First-principles data

Task: estimate the DFT (r2SCAN) result for ZrPd₂Zn (space group Pmmn).
Answer: mean Bader basin volume (Zr) 13.1 Å³, mean Bader basin volume (Pd) 18.8 Å³ and mean Bader basin volume (Zn) 13.5 Å³